| formula | space group | case | theory | remark | result |
|---|---|---|---|---|---|
| single Ni atom on a free-standing 1H-MoS₂ sheet one layer thick, with one S vacancy on its upper face, stretched 4% biaxially | - | where it lands from above | r²SCAN+rVV10 | this method missed its lab check | out-of-plane position relative to the sheet centre plane 1.56 Å |
| splitting of Si(OSiH₃)₂(OH)-OSiH₃ (model cluster for SiO₂) at its Si–O bond by the HF₂⁻ anion together with the NH₄⁺ cation in aqueous medium | - | 3 further explicit waters, etchant at 1 mol/L, its parts already together, associative path | PBE0-D3(BJ)/SMD//B3LYP-D4 | this method missed its lab check | G(reactant complex) − G(separated reactants) at 25 °C 17.8 kJ/mol; Gibbs energy of activation Δ‡G for TS1 measured from the isolated reactants (formation of the Si-F bond, 25 °C) 61.2 kJ/mol; Gibbs free energy at 25 °C of adduct intermediate Int1 referenced to the infinitely separated reactants 41.0 kJ/mol; Gibbs free energy of the second transition state (H transfer) relative to the separated reactants at 25 °C 45.2 kJ/mol; ΔG of the second intermediate vs. separated reactants (adduct, 25 °C) 44.2 kJ/mol; free energy at 25 °C of the third activated complex (cleavage of the Si-O bond) with the separated reactants taken as zero 54.6 kJ/mol |
| gas-phase reaction ZrI4 + NH3 → ZrI3(NH2) + HI | - | - | ωB97M(2)//PBE0-D3(BJ) | not checked against measurements | 298 K reaction enthalpy 73.3 kJ/mol |
| gaseous YMe2(OH)⁻ | - | doublet, anion of: hydroxodimethylyttrium | ωB97X-D3(BJ) | - | stockholder (Hirshfeld) charge on Y 0.20 e; net charge on each methyl ligand from Hirshfeld population analysis -0.42 e; net Hirshfeld charge of the hydroxide ligand -0.35 e; Hirshfeld ρs(Y) 0.90; Hirshfeld spin density on each methyl ligand 0.04; integrated spin density on the OH ligand (Hirshfeld partitioning) 0.01 |
| amorphous ZrF₄ | - | reaction Zr(CH3)2* + F* + CH4(g) → Zr(CH3)3* + HF(g) at a top Zr atom (originally bonded to 6 F), 1.39 nm² cell | HSE06-D3(BJ)//r²SCAN+rVV10 | not checked against measurements; one site of one small amorphous model | ligand uptake energy (negative = exothermic) 2.82 eV |
| otherwise clean Si(001)-2×1 under −3.0% in-plane strain | - | reaction GeH3* → GeH2* + H* (decomposition of an adsorbed fragment; the group's H moves to a surface Si atom that is two bonds from its site, and its Ge atom bonds to a surface Si atom that is bonded to its site) at the two atoms of one dimer (Si-GeH3 and Si-H), 2.22 nm² cell | r²SCAN+rVV10 | a bare dimer is flat rather than buckled in some state; a state with two lone dangling bonds may have a lower, spin-polarized form | zero-point vibrational contribution to the energy of reaction 0.01 eV |
| hydrogenated amorphous silicon nitride (a-SiN:H, 20 at.% H, Si₄₄N₆₂H₂₆ supercell) | - | reaction Si-H + CH3OH → Si-OCH3 + H2 of one molecule with one Si-H bond, at one 1.48 Å bond picked as typical, with the attacked Si bonded to 1 H and 3 N, and the leaving H to 1 Si, before the molecule comes | r²SCAN+rVV10 | the glass is a bond-switching model | net atomic charge on the attacked Si (Bader) 2.97 e; Bader charge q(H) of the leaving atom -0.68 e |
| monoclinic Ga₂O₃ (β phase, C2/m) with a substitutional Zr density of 6.3×10²⁰/cm³ (1.67% of the Ga lattice sites) | - | periodic array of neutral dopants, site beside 6 O, at the undoped r2SCAN lattice, no spin-orbit coupling | TASK on r²SCAN geometries | not checked against measurements | Fermi level position above the conduction band edge of the undoped host in the rigid-band approximation (RBA) at the same electron count 0.773 eV; Fermi-level density of states N(EF) for the same number of electrons in rigid host bands 1.4e+21 per eV per cm³ |
| an isolated pair of neutral Rb and Cs atoms | - | lowest electronic state found, positive if the Cs end is positive | scalar-relativistic r²SCAN | - | permanent dipole moment (PDM) at R = 0.8 Å -0.31 D; permanent dipole moment (PDM) at R = 0.9 Å 0.00 D; permanent dipole moment (PDM) at R = 1 Å 0.06 D; permanent dipole moment (PDM) at R = 1.1 Å 0.35 D; permanent dipole moment (PDM) at R = 1.2 Å 1.09 D; permanent dipole moment (PDM) at R = 1.3 Å 1.11 D |
| amorphous InGaZnO4 with 6.9 OH per nm² | - | tetrakis(dimethylamido)hafnium adsorbed on a full inhibitor layer of butanethiol (bound by BuSH + OH* → C4H9S* + H2O; 5.2 per nm²), less one molecule per cell,, 1.16 nm² cell, gas at 10 Pa | transition-state theory on r²SCAN+rVV10 | not checked against measurements; one patch of a glass that a learned potential made; the slab has a lower form; with estimated vibrations | base-10 logarithm of the equilibrium fractional coverage of the intact adsorbate at 250 °C, without reactions -9.7 |
| Rh2Si | Pnma | jump of one host Si atom into a neighboring Si vacancy, 3.46 Å jump with fractional vector -0.5, 0, -0.29 | PBEsol | not checked against measurements | saddle-point energy relative to the initial state 2.79 eV |
| CH₂CCHCCH surface species on a RuAl(100) slab with aluminum termination | - | - | r²SCAN+rVV10//rev-vdW-DF2 | the same calculation in rev-vdW-DF2 missed its lab check on binding energies | harmonic Gibbs free energy of adsorption at 10 Pa and 200 °C -1.72 eV; harmonic Gibbs free energy of adsorption at 10 Pa and 300 °C -1.40 eV; harmonic Gibbs free energy of adsorption at 10 Pa and 400 °C -1.07 eV |
| α-cristobalite SiO2(101) with 4.9 single silanols per nm² | - | band of the antisymmetric C-H stretch of CH3 bonded to N (the higher in wavenumber of 2 such; 3 modes per cell) at the reacting site after the step O-H* + HfCp(NMe2)3 → O-Hf(C5H5)(NMe2)2* + HNMe2, 1.6 nm² cell | rev-vdW-DF2 | not checked against measurements; the product may have lower forms | out-of-plane IR intensity per cell 4.8 km/mol |
| P-doped silica glass (PSG, atomic P/Si = 1/8, Si₃₂P₄O₇₄ supercell) | - | one Ar atom, at one cell's bottleneck, in a ring of 9 Si and 9 O atoms, centred 1.56 Å from the nearest atom of the undisturbed glass, closest contact Ar to O 2.63 Å | r²SCAN+rVV10 | not checked against measurements; the glass is a bond-switching model | percolation barrier for permeation through the glass, measured from the free gas 1.47 eV; migration energy Em (deepest site to the peak of the lowest-barrier path across the glass) 1.77 eV; zero-point contribution to the permeation barrier 0.02 eV |
| a-Si:H with 10 at.% H (H₁₂Si₁₀₈ model) | - | one HF molecule, at one cell's bottleneck, in a ring of 10 Si atoms, centred 2.02 Å from the nearest atom of the undisturbed glass, closest contact H to Si 2.22 Å | rev-vdW-DF2 on r²SCAN+rVV10 geometries | not checked against measurements; a learned potential made the glass; bonds of the glass change; for the intact gas, which may also react with the glass; another electronic state may be lower; one of the path's saddles is unconfirmed, so the barrier may be too low | percolation barrier for permeation through the glass, measured from the free gas 2.15 eV; migration energy Em (deepest site to the peak of the lowest-barrier path across the glass) 2.53 eV |
| the reaction NH2* → NH* + H* on Mo(110) | - | - | r²SCAN+rVV10//rev-vdW-DF2 | not checked against measurements | energy change of the surface reaction, each species adsorbed on its own -1.03 eV |
| TiN | Fm-3m | under a constant hydrostatic pressure of 4 GPa, in shear on (110) along [1-10], other stresses relaxed, stress and strain counted from the hydrostatic state | r²SCAN | not checked against measurements; approximate; only a few wavevectors were tested | true stress at the onset of the first instability (soft phonon mode) 28.3 GPa; engineering shear strain at the onset of instability 12.9 % |
| 1,3-dimethylimidazol-2-ylidene adsorbed on Si0.5Ge0.5(100)-(2×1), with one H on each dimer atom | - | coverage 0.82 per nm², intact | r²SCAN+rVV10 | not checked against measurements; one random arrangement of the alloy; at best metastable, as a reacted form is lower in r2SCAN+rVV10; a bond of the surface opens | adsorption energy (negative if bound) -0.74 eV |
| a-In–Ga–Zn–O with cation ratio In:Ga:Zn = 5:1:6 | - | O atom (neighbours In at 2.05 Å (which has 3 O), In at 2.08 Å (5 O), In at 2.22 Å (6 O); 3.63 Å from the defect) at an O vacancy (charge +1; the missing O was bonded to 2 In and 2 Zn; nearest metals In at 2.0 Å, Zn at 2.1 Å, In at 2.2 Å, Zn at 2.6 Å and Ga at 3.6 Å) | r²SCAN | not checked against measurements; a learned potential made the glass; this form is never the stable one in HSE06 | ¹⁷O isotropic hfcc -32.9 MHz; ¹⁷O hyperfine coupling Axx (smallest-magnitude principal value) -20.4 MHz; principal ¹⁷O HFCC (middle in magnitude) -20.8 MHz; principal ¹⁷O HFCC (largest in magnitude) -57.3 MHz |
| (112)[11̄0] symmetric tilt GB of C11b MoSi₂ with an interstitial N solute | - | one solute atom per 0.82 nm² | r²SCAN | not checked against measurements | Rice-Wang ΔW_sep per solute, most favorable free-surface site on either side of the fracture (< 0 embrittling) -1.76 eV; change in the Griffith work of interfacial separation due to the solute (most stable site on either fracture surface) -0.34 J/m^2; segregation energy at the free surface for the solute in its preferred site on either fracture surface, zero at an interstitial site in bulk MoSi₂ (negative = segregates) -3.34 eV |
| a-In–Ga–Zn–O with cation ratio In:Ga:Zn = 3:1:2 | - | O atom (bonded to 1 In, 1 Ga and 2 Zn at 1.88 to 2.32 Å), defect-free, quenched sample 4 | LAK on r²SCAN geometries | such values missed their lab check; a learned potential made the glass | C_Q (e²qQ/h) of ¹⁷O -2.45 MHz |
| bare Ru(0001) surface | - | tetrakis(dimethylamido)titanium adsorbed on a full inhibitor layer of bis(dimethylamino)dimethylsilane (bound by SiMe2(NMe2)2 → SiC6H17N2* + ½ H2; 1.9 per nm²), less one molecule per cell,, 1.57 nm² cell | r²SCAN+rVV10 | not checked against measurements; it binds more strongly between the inhibitors | adsorption energy for molecular (undissociated) adsorption, negative if favorable -1.19 eV |
| amorphous In-Ga oxide (In:Ga = 3:1) | - | O atom (bonded to 2 In and 1 Ga; to 3 In and 1 Ga without the defect; 2.82 Å from the defect) at an O vacancy (charge +2; the missing O was bonded to 2 In and 2 Ga; nearest metals In at 2.2 Å, Ga at 2.4 Å, In at 2.5 Å, Ga at 2.6 Å and Ga at 3.4 Å) | LAK on r²SCAN geometries | such values missed their lab check; a learned potential made the glass; includes a lasting rearrangement of the glass | C_Q (e²qQ/h) of ¹⁷O -4.84 MHz |
| an isolated pair of neutral Ti and Ag atoms | - | lowest electronic state found, the interaction energy over the bare nuclei's repulsion | scalar-relativistic r²SCAN | not checked against measurements; r2SCAN's free Ti atom has a configuration that isn't the lowest in CCSD(T) | screening function χ at an internuclear separation of 0.9 Å 0.0120; screening function χ at an internuclear separation of 1 Å 0.00837; screening function χ at an internuclear separation of 1.1 Å 0.00590; screening function χ at an internuclear separation of 1.2 Å 0.00415; screening function χ at an internuclear separation of 1.3 Å 0.00289; screening function χ at an internuclear separation of 1.4 Å 0.00200 |